Crystal; Space group; Case; measured; Method; Result
RuRh3O8; Immm; -; -; DFT-r2SCAN; "modulus of rigidity (G) 106 GPa; Young's modulus E 280 GPa"
Zr2Sc2O7; Amm2; -; -; DFT-HSE06; calculated bandgap 4.8 eV
alpha-MoB; -; (112) face; -; DFT-r2SCAN; γ_surf 2.7 J/m^2
P4O10; I-43m; -; "P2O5 (M (rhombohedral), R3c): density 2.284 g/cm³ (293 K, pycnometry); P4O10 (phase not stated): cohesive energy 6734.3 kJ/mol, or 4.9855 eV per atom (enthalpy of atomisation at 298 K)"; DFT-r2SCAN; "crystallographic density Dx 1.95 g/cm³; E_hull (compound itself excluded from the hull) 42 meV per atom; atomization energy per atom 5.05 eV per atom"
Ca3SiSe5; P21; -; -; DFT-r2SCAN; E_f -1.7 eV per atom
ordered Na0.5Li1.5HfS3; C2/m; nonmagnetic calculation; -; DFT-r2SCAN; "crystallographic density Dx 4.05 g/cm³; atomization energy per atom 4.64 eV per atom"
Mo2Nb3C; P4/nmm; nonmagnetic calculation; -; DFT-r2SCAN; E_f -0.3 eV per atom
Mo2ZrO5; P-1; -; -; DFT-r2SCAN; "crystallographic density Dx 6.36 g/cm³; E_hull (compound itself excluded from the hull) 123 meV per atom; atomization energy per atom 6.36 eV per atom; N(EF) 0.14 per eV per atom"